Calculated properties

Q: What does PBEsol give for CoZnOS in P3m1 (-1.2% biaxial strain in the (0001) plane)?
A: The lattice constant a is 3.398 Å, the lattice constant c is 5.757 Å, the density is 4.973 g/cm³, the mean distance to the nearest neighbour is 2.034 Å, the shortest distance from S to its first shell of neighbours is 2.224 Å and the longest distance from S to its first shell of neighbours is 2.243 Å.